First-principles data

* LaY [P-6m2], +2.4% biaxial strain in the (0001) plane: PBE (remark: doubtful) energy relative to the unstrained structure 8.501 meV per atom
* MgZnHfSnO6 [R3], uniaxially strained by -1.2% along [0001]: r²SCAN average strain perpendicular to the loading direction 0.305 %
* PtCo3GeSi3 [Pm], +2.4% biaxial strain parallel to (001): PBE longest Ge bond length in the first coordination shell 2.867 Å, perpendicular strain ε⊥ along the (001) normal -2.168 %
* In2GaAlP4 [Pmm2]: MACE-MPA-0 (machine-learned potential) wavenumber of the lowest-lying optical phonon at the Brillouin zone centre (negative if imaginary) 71.68 cm^-1